DFT results

Crystal	Symmetry	System	Functional	Result
SnPbCa₄	P4/mmm	tin-119 Mössbauer spectra	r2SCAN	isomer shift against CaSnO3 or SnO2 (Sn) 1.75 mm/s; quadrupole splitting (Sn) 0.01 mm/s; field gradient Vzz (Sn) -0.147 ×10²¹ V/m²; field gradient's asymmetry (Sn) 0.00
TlSn2Br5	I4/mcm	119Sn Mössbauer spectrum	r2SCAN+rVV10	isomer shift against CaSnO3 or SnO2 (Sn) 3.97 mm/s; quadrupole splitting (Sn) -1.03 mm/s; field gradient Vzz (Sn) 11.5 ×10²¹ V/m²; field gradient's asymmetry (Sn) 0.69
SnAu₃Sr₂	Pmm2	tin-119 Mössbauer spectra	r2SCAN	isomer shift against CaSnO3 or SnO2 (Sn) 1.98 mm/s; quadrupole splitting (Sn) -1.54 mm/s; field gradient Vzz (Sn) 18.4 ×10²¹ V/m²; field gradient's asymmetry (Sn) 0.30
La10Sn3P3	P-62m	119Sn Mössbauer spectrum	r2SCAN	isomer shift against CaSnO3 or SnO2 (Sn) 1.90 mm/s; quadrupole splitting (Sn) -0.50 mm/s; field gradient Vzz (Sn) 5.96 ×10²¹ V/m²; field gradient's asymmetry (Sn) 0.16
V₂SnO₇	Pa3̄	tin-119 Mössbauer spectra	r2SCAN	isomer shift against CaSnO3 or SnO2 (Sn) -0.18 mm/s; quadrupole splitting (Sn) 0.03 mm/s; field gradient Vzz (Sn) -0.39 ×10²¹ V/m²; field gradient's asymmetry (Sn) 0.00
Ba2Zn3Sn	Fmmm	119Sn Mössbauer spectrum	r2SCAN	isomer shift against CaSnO3 or SnO2 (Sn) 1.91 mm/s; quadrupole splitting (Sn) 0.55 mm/s; field gradient Vzz (Sn) -6.65 ×10²¹ V/m²; field gradient's asymmetry (Sn) 0.17
SnAuV₆	Pm3̄	tin-119 Mössbauer spectra	r2SCAN	isomer shift against CaSnO3 or SnO2 (Sn) 1.49 mm/s; quadrupole splitting (Sn) -0.17 mm/s; field gradient Vzz (Sn) 2.09 ×10²¹ V/m²; field gradient's asymmetry (Sn) 0.00
Sr2CoSnO6	P4/mmm	119Sn Mössbauer spectrum	r2SCAN	isomer shift against CaSnO3 or SnO2 (Sn) -0.04 mm/s; quadrupole splitting (Sn) -0.72 mm/s; field gradient Vzz (Sn) 8.65 ×10²¹ V/m²; field gradient's asymmetry (Sn) 0.05
SnGa₈In₆	R3̄	tin-119 Mössbauer spectra	r2SCAN	isomer shift against CaSnO3 or SnO2 (Sn) 2.59 mm/s; quadrupole splitting (Sn) 0.56 mm/s; field gradient Vzz (Sn) -6.74 ×10²¹ V/m²; field gradient's asymmetry (Sn) 0.00
Bi₅SnCa₂	Cmmm	tin-119 Mössbauer spectra	r2SCAN+rVV10	isomer shift against CaSnO3 or SnO2 (Sn) 2.80 mm/s; quadrupole splitting (Sn) -0.82 mm/s; field gradient Vzz (Sn) 9.88 ×10²¹ V/m²; field gradient's asymmetry (Sn) 0.04
SnHf₂Sb₃	P4̄m2	tin-119 Mössbauer spectra	r2SCAN	isomer shift against CaSnO3 or SnO2 (Sn) 2.00 mm/s; quadrupole splitting (Sn) 2.16 mm/s; field gradient Vzz (Sn) -26.0 ×10²¹ V/m²; field gradient's asymmetry (Sn) 0.00
Y2ScRhGa3Sn2	Amm2	119Sn Mössbauer spectrum	r2SCAN	isomer shift against CaSnO3 or SnO2 (Sn) 1.82 mm/s; quadrupole splitting (Sn) 1.38 mm/s; field gradient Vzz (Sn) -16.6 ×10²¹ V/m²; field gradient's asymmetry (Sn) 0.07
Hf2SnC	R-3m	119Sn Mössbauer spectrum	r2SCAN	isomer shift against CaSnO3 or SnO2 (Sn) 2.02 mm/s; quadrupole splitting (Sn) 2.46 mm/s; field gradient Vzz (Sn) -29.7 ×10²¹ V/m²; field gradient's asymmetry (Sn) 0.00
SnPtTe	P2₁3	tin-119 Mössbauer spectra	r2SCAN	isomer shift against CaSnO3 or SnO2 (Sn) 2.07 mm/s; quadrupole splitting (Sn) -1.60 mm/s; field gradient Vzz (Sn) 19.3 ×10²¹ V/m²; field gradient's asymmetry (Sn) 0.00
SnMg₂Ba₂Si	P4mm	tin-119 Mössbauer spectra	r2SCAN	isomer shift against CaSnO3 or SnO2 (Sn) 1.85 mm/s; quadrupole splitting (Sn) -0.39 mm/s; field gradient Vzz (Sn) 4.76 ×10²¹ V/m²; field gradient's asymmetry (Sn) 0.00
MoSnInO₆	P4₂nm	tin-119 Mössbauer spectra	r2SCAN	isomer shift against CaSnO3 or SnO2 (Sn) 0.20 mm/s; quadrupole splitting (Sn) -0.73 mm/s; field gradient Vzz (Sn) 8.13 ×10²¹ V/m²; field gradient's asymmetry (Sn) 0.72
SnCoLa₄Sb	Cmcm	tin-119 Mössbauer spectra	r2SCAN	isomer shift against CaSnO3 or SnO2 (Sn) 1.86 mm/s; quadrupole splitting (Sn) 0.31 mm/s; field gradient Vzz (Sn) -3.70 ×10²¹ V/m²; field gradient's asymmetry (Sn) 0.13
Na2SnGeSe4	Pmn21	119Sn Mössbauer spectrum	r2SCAN+rVV10	isomer shift against CaSnO3 or SnO2 (Sn) 3.19 mm/s; quadrupole splitting (Sn) 1.50 mm/s; field gradient Vzz (Sn) -17.5 ×10²¹ V/m²; field gradient's asymmetry (Sn) 0.43
VSnSbO₆	P3̄1c	tin-119 Mössbauer spectra	r2SCAN	isomer shift against CaSnO3 or SnO2 (Sn) 0.09 mm/s; quadrupole splitting (Sn) 0.05 mm/s; field gradient Vzz (Sn) -0.58 ×10²¹ V/m²; field gradient's asymmetry (Sn) 0.06
La6Rh3Sn	P21/m	119Sn Mössbauer spectrum	r2SCAN	isomer shift against CaSnO3 or SnO2 (Sn) 1.95 mm/s; quadrupole splitting (Sn) -0.28 mm/s; field gradient Vzz (Sn) 3.21 ×10²¹ V/m²; field gradient's asymmetry (Sn) 0.47
SnV₈Nb₃	P3m1	tin-119 Mössbauer spectra	r2SCAN	isomer shift against CaSnO3 or SnO2 (Sn) 1.24 mm/s; quadrupole splitting (Sn) -0.09 mm/s; field gradient Vzz (Sn) 1.12 ×10²¹ V/m²; field gradient's asymmetry (Sn) 0.00
SnPdNiZr	F4̄3m	tin-119 Mössbauer spectra	r2SCAN	isomer shift against CaSnO3 or SnO2 (Sn) 1.31 mm/s; quadrupole splitting (Sn) 0.00 mm/s
SnLi₂KF₈	P1̄	tin-119 Mössbauer spectra	r2SCAN	isomer shift against CaSnO3 or SnO2 (Sn) -0.30 mm/s; quadrupole splitting (Sn) 0.29 mm/s; field gradient Vzz (Sn) -3.27 ×10²¹ V/m²; field gradient's asymmetry (Sn) 0.59
Sn₄NiFe	P4/mcc	tin-119 Mössbauer spectra	r2SCAN	isomer shift against CaSnO3 or SnO2 (Sn) 2.19 mm/s; quadrupole splitting (Sn) 0.82 mm/s; field gradient Vzz (Sn) -9.78 ×10²¹ V/m²; field gradient's asymmetry (Sn) 0.21
La4SnAs2S	P2/m	119Sn Mössbauer spectrum	r2SCAN+rVV10	isomer shift against CaSnO3 or SnO2 (Sn) 2.09 mm/s; quadrupole splitting (Sn) -0.51 mm/s; field gradient Vzz (Sn) 6.12 ×10²¹ V/m²; field gradient's asymmetry (Sn) 0.24
tin hypothiodiphosphate	R3̄	tin-119 Mössbauer spectra	r2SCAN+rVV10	isomer shift against CaSnO3 or SnO2 (Sn) 4.02 mm/s; quadrupole splitting (Sn) -0.02 mm/s; field gradient Vzz (Sn) 0.23 ×10²¹ V/m²; field gradient's asymmetry (Sn) 0.00
SnGaAg₂Se₄	I4̄	tin-119 Mössbauer spectra	r2SCAN+rVV10	isomer shift against CaSnO3 or SnO2 (Sn) 2.94 mm/s; quadrupole splitting (Sn) 0.15 mm/s; field gradient Vzz (Sn) -1.80 ×10²¹ V/m²; field gradient's asymmetry (Sn) 0.00
SnPtPr	P6̄2m	tin-119 Mössbauer spectra	r2SCAN	isomer shift against CaSnO3 or SnO2 (Sn) 1.76 mm/s; quadrupole splitting (Sn) -0.64 mm/s; field gradient Vzz (Sn) 7.70 ×10²¹ V/m²; field gradient's asymmetry (Sn) 0.22
SnZnP₄O₁₂	C2/c	tin-119 Mössbauer spectra	r2SCAN	isomer shift against CaSnO3 or SnO2 (Sn) 4.70 mm/s; quadrupole splitting (Sn) -0.42 mm/s; field gradient Vzz (Sn) 4.44 ×10²¹ V/m²; field gradient's asymmetry (Sn) 0.96
SnY₁₂Si₄S₂₈	P1	tin-119 Mössbauer spectra	r2SCAN	isomer shift against CaSnO3 or SnO2 (Sn) 1.05 mm/s; quadrupole splitting (Sn) -0.15 mm/s; field gradient Vzz (Sn) 1.76 ×10²¹ V/m²; field gradient's asymmetry (Sn) 0.39
SnRbI₂Br	P2₁/m	tin-119 Mössbauer spectra	r2SCAN+rVV10	isomer shift against CaSnO3 or SnO2 (Sn) 3.65 mm/s; quadrupole splitting (Sn) 0.81 mm/s; field gradient Vzz (Sn) -9.77 ×10²¹ V/m²; field gradient's asymmetry (Sn) 0.10
Cs2CaSnBr6	Fm-3m	119Sn Mössbauer spectrum	r2SCAN+rVV10	isomer shift against CaSnO3 or SnO2 (Sn) 4.28 mm/s; quadrupole splitting (Sn) 0.00 mm/s